Calculations on Si3H8 adsorbed on Si-terminated hexagonal MoSi2(10-11) with r2SCAN+rVV10//rev-vdW-DF2 (remark: the same calculation in rev-vdW-DF2 missed its lab check on binding energies) yield a ΔG of adsorption at 200 °C and a pressure of 10 Pa, harmonic adsorbate model of 0.72 eV, a ΔG of adsorption at 300 °C and a pressure of 10 Pa, harmonic adsorbate model of 0.96 eV and a ΔG of adsorption at 400 °C and a pressure of 10 Pa, harmonic adsorbate model of 1.20 eV.